rutile GeO2 (P42/mnm) doped with F on 1.04% of the O sites (7.5×10²⁰ cm⁻³), periodic array of neutral dopants, at the undoped r2SCAN lattice, site symmetry mm2 / r2SCAN (remark: not checked against measurements) / avg. NN bond length at the F atom: 2.034 Å / minimum nearest-neighbour distance of F: 2.022 Å / maximum nearest-neighbor (NN) distance d_max of F: 2.057 Å / shift of F away from its nominal lattice site: 0.02 Å / average bond length of the replaced host atom before doping: 1.888 Å